First-principles data

When ordered Zr0.25Ti0.75Zn2 (P3m1, No. 156) is calculated with r2SCAN, the Drude plasma frequency is 3.36 eV, the Fermi-surface rms average of vF is 3.63 ×10⁵ m/s, the resistivity–mean free path product (ρλ) is 16.9 ×10⁻¹⁶ Ω m², the lowest free-carrier plasma energy is 3.14 eV, the largest principal plasma frequency is 3.77 eV and the ρ × λ (best axis) is 12.8 ×10⁻¹⁶ Ω m². When Cu5Pd5Ca2 (Pmmm, No. 47) is calculated with r2SCAN, the Fermi-level density of states is 0.32 per eV per atom.